DFT results

- tetragonal Al3Ru2 (I4/mmm), uniaxially strained by -1% along [100]: PET-OMat-S (machine-learned potential) (remark: without LO-TO splitting) ω_max(Γ) 384 cm-1